formula; space group; case; functional; remark; lowest resonance frequency in phonon scattering from the phase shifts, including broad resonances [THz]
sapphire (aluminum(III) oxide); -; Ni_Al, defect charge -1, spin magnetic moment 2 μB; HSE06 (partly with r2SCAN force constants) + T-matrix; "not checked against measurements; the defect's scattering is probably a little low; a charged defect's resonance can depend on the cell's size; leaves out scattering by the defect's spin or reorientation"; 7.4
cubic diamond (carbon); -; Ba_C, defect charge of -2; PBEsol (partly with r2SCAN force constants) + T-matrix; "not checked against measurements; from a small supercell, whose images affect the defect strongly"; 4.5
MgO; Fm-3m; Sb on Mg's site, charge +1; HSE06 (partly with r2SCAN force constants) + T-matrix; "not checked against measurements; the defect's scattering is probably a little low; a charged defect's resonance can depend on the cell's size"; 4.2
wurtzite aluminium nitride; -; Ti_Al, uncharged, spin magnetic moment 1 μB; HSE06 (partly with r2SCAN force constants) + T-matrix; "not checked against measurements; leaves out scattering by the defect's spin or reorientation"; 4.3
zinc-blende GeSi; F-43m; B on Si's site, ordered model, charge -1; r2SCAN + T-matrix; "not checked against measurements; the real, disordered material conducts heat much less well"; 4.8
4H-carborundum; -; Cu_Si, 4H polytype, silicon h site, -2 charge state with 1 unpaired spin; PBEsol (partly with r2SCAN force constants) + T-matrix; "not checked against measurements; the defect's scattering is probably a little low; a charged defect's resonance can depend on the cell's size; leaves out scattering by the defect's spin or reorientation; rough, as its electronic state depends on the k-points; sensitive to a small gap between the defect's levels"; 4.2
rutile GeO2; P42/mnm; Hf on Ge's site, neutral; r2SCAN + T-matrix; not checked against measurements; 2.0
ZnInGaO4 (IGZO); R3m; Hf_Ga, modeled as ordered, charge state q = +1; HSE06 (partly with r2SCAN force constants) + T-matrix; "not checked against measurements; the defect's scattering is probably a little low; a charged defect's resonance can depend on the cell's size; the real, disordered material conducts heat much less well"; 3.1
zinc-blende aluminium arsenide; F-43m; H_As, neutral, H relaxed off-center, resembling a vacancy-interstitial pair; HSE06 (partly with r2SCAN force constants) + T-matrix; not checked against measurements; 4.5
beta-trisilicon tetranitride; -; Fe_i, defect charge +1, spin magnetic moment 3 μB; r2SCAN + T-matrix; "not checked against measurements; the defect's scattering is probably a little low; a charged defect's resonance can depend on the cell's size; leaves out scattering by the defect's spin or reorientation; this method makes the pure crystal's conductivity far too high"; 3.8
cubic BAs; F-43m; interstitial Co, charge +1, 2 unpaired electrons; HSE06 (partly with r2SCAN force constants) + T-matrix; "not checked against measurements; leaves out scattering by the defect's spin or reorientation; from a small supercell, whose images affect the defect strongly"; 4.7
c-elemental silicon; -; Li_i, defect charge of +1; HSE06 (partly with r2SCAN force constants) + T-matrix; not checked against measurements; 7.1
zinc-blende gallium monophosphide; -; H_i, defect charge of -1; PBEsol (partly with r2SCAN force constants) + T-matrix; "not checked against measurements; the defect's scattering is probably a little low; a charged defect's resonance can depend on the cell's size"; 1.6
wurtzite GaN; P63mc; Ru on Ga's site, charge +1; PBEsol (partly with r2SCAN force constants) + T-matrix; "not checked against measurements; the defect's scattering is probably a little low; a charged defect's resonance can depend on the cell's size; from a small supercell, whose images affect the defect strongly"; 3.2
wurtzite BeO; P63mc; Ga on Be's site, charge -1; r2SCAN + T-matrix; "not checked against measurements; the defect's scattering is probably a little low; a charged defect's resonance can depend on the cell's size"; 3.2
monoclinic HfO2; P21/c; interstitial P, charge +3; HSE06 (partly with r2SCAN force constants) + T-matrix; "not checked against measurements; the defect's scattering is probably a little low; a charged defect's resonance can depend on the cell's size; the host's anharmonic force constants fit less well than usual"; 4.5